Task: estimate the HSE06 on r2SCAN geometries result for an O atom (bonded to 4 Zn; 2.65 Å from the defect) at interstitial H (charge +1; as a hydroxyl; nearest metals Zn at 2.4 Å, Zn at 2.6 Å, Zn at 2.6 Å, Zn at 3.0 Å and Ga at 3.0 Å) in amorphous oxide of Ga and Zn in the atomic ratio 1:5 (remark: such values missed their lab check; a learned potential made the glass).
Answer: ¹⁷O quadrupolar coupling constant C_Q 3.27 MHz

Task: estimate the HSE06 on r2SCAN geometries result for an O atom (bonded to 1 In, 1 Ga and 1 Zn; 2.82 Å from the defect) at an O vacancy holding one H (charge -1; as H on metal; the missing O was bonded to 3 Ga; nearest metals Ga at 1.5 Å, Ga at 1.6 Å, Ga at 2.1 Å, Ga at 2.7 Å and Ga at 3.4 Å) in amorphous In-Ga-Zn oxide (In:Ga:Zn = 1:4:1) (remark: such values missed their lab check; a learned potential made the glass; metals trap two of the electrons, and in HSE06 such forms are almost never as stable as charge +1).
Answer: ¹⁷O quadrupolar coupling constant C_Q 4.47 MHz